Simulation summary

Mg2ZnTe3 (space group No. 9), CB electrons; HSE06 with spin–orbit coupling; peak relaxation-time-normalized power factor at room temperature with S at least 100 μV K⁻¹ in absolute value 1.7 ×10¹⁰ W/(m K² s)
BaSe2S (space group No. 113); r2SCAN+rVV10; vibrational free energy at 50 K 25 meV per atom; vibrational free energy at 100 K 19 meV per atom; vibrational free energy at 200 K -7 meV per atom; vibrational free energy at 298 K -44 meV per atom; vibrational free energy at 600 K -199 meV per atom; vibrational free energy at 1000 K -466 meV per atom
Ba4Sn2O (space group No. 11); r2SCAN with spin–orbit coupling (remark: The undoped crystal's own electrons and holes change the coefficient by 10 μV/K or more up to 10²⁰ per cm³ at 300 K, up to 10²⁰ at 600 K and up to 10²⁰ at 900 K, and the second set's often at heavier doping and lower temperature too. Those values, of which some even have their sign reversed, hang on the overlap, and on giving electrons and holes the same relaxation time. r2SCAN can close a real gap. HSE06 gives these bands no gap); thermoelectric power of the undoped crystal at room temperature with density-of-states scattering 29 μV/K; thermoelectric power of the undoped crystal at 600 K with density-of-states scattering 48 μV/K; thermoelectric power of the undoped crystal at 900 K with density-of-states scattering 43 μV/K
Ca4PrO(BO3)3 (space group No. 8); r2SCAN; powder SHG coefficient 1.60 pm/V; max. d_SHG (all polarizations parallel) 2.34 pm/V; Miller δ 0.186 pm/V
InTe (space group No. 221); r2SCAN+rVV10 (remark: has imaginary modes; without LO-TO splitting); maximum zone-center phonon frequency (no LO-TO splitting) 8 cm-1
Na3Ca3AlSb4 (space group No. 186), temp. 300 K; r2SCAN+rVV10; frequency below which phonons contribute 50% of κL 27 cm-1; frequency below which phonons contribute 90% of κL 79 cm-1
K3Pt2O4 (space group No. 63); r2SCAN; enthalpy of formation -1.21 eV/atom
KTl (space group P63/mmc), electrons; HSE06 with spin–orbit coupling; Seebeck coefficient (1e+18 cm⁻³ doping, 900 K) -1 μV/K; Seebeck coefficient (1e+19 cm⁻³ doping, 900 K) -8 μV/K; Seebeck coefficient (1e+20 cm⁻³ doping, 900 K) -75 μV/K; Seebeck coefficient (1e+21 cm⁻³ doping, 900 K) -134 μV/K
CaAl2S4 (space group No. 62); r2SCAN; frequency of the highest phonon mode 529 cm-1; ωLO,max at Γ 529 cm-1; average phonon frequency 255 cm-1; Debye temperature from the mean lattice vibrational frequency 489 K; largest frequency gap in the phonon band structure 8 cm-1; ZPE 47.4 meV per atom
CrSnMoO6 (space group No. 102); r2SCAN+U and HSE06; maximum TSM electromechanical coupling k² 0.2 %; maximum effective transverse piezoelectric stress constant of a clamped thin film 0.29 C/m2; maximum piezoelectric energy-harvesting figure of merit (FOM) 0.48 GPa
zircon-type ScVO4 (space group I41/amd); r2SCAN; elastic compliance sum S11 + S12 at 0 K 3.63 1/TPa; elastic compliance constant s13 at T = 0 K -1.30 1/TPa; elastic compliance constant s33 at T = 0 K 4.22 1/TPa
Ca2NCl (space group No. 166); r2SCAN; constant-volume specific heat (Cv, 298 K) 0.680 kJ/(kg K)